Task: estimate the DFT-r2SCAN result for hexagonal Hf2V3Fe (P63/mmc).
Answer: magnitude of C_Q(V) 1.60 MHz, highest zero-field quadrupole resonance frequency of the V nuclei 0.340 MHz, electric field gradient (EFG) V_zz at iron nuclei 0.47 ×10²¹ V/m² and iron electric field gradient (EFG) asymmetry parameter 0.55

Task: estimate the DFT-r2SCAN result for monoclinic Ba2Sr4Ag (P2/m).
Answer: electric field gradient (EFG) V_zz at barium nuclei 4.77 ×10²¹ V/m², barium electric field gradient (EFG) asymmetry parameter 0.56, magnitude of C_Q(Ba) 27.2 MHz, highest zero-field quadrupole resonance frequency of the Ba nuclei 14.3 MHz, electric field gradient (EFG) V_zz at silver nuclei 3.06 ×10²¹ V/m² and silver electric field gradient (EFG) asymmetry parameter 0.40

Task: estimate the DFT-r2SCAN result for calcite-type strontium carbonate.
Answer: average Bader volume per Sr atom 17.5 Å3, average Bader volume per C atom 3.5 Å3 and average Bader volume per O atom 17.0 Å3

Q: What does r2SCAN+rVV10 give for orthorhombic C5H4CuN3O (Pnma)?
A: The distance between the nearest carbon and hydrogen atoms is 1.08 Å, the distance between the nearest carbon and oxygen atoms is 1.19 Å, the distance between the nearest carbon and nitrogen atoms is 1.20 Å and the distance between the nearest copper and nitrogen atoms is 1.96 Å.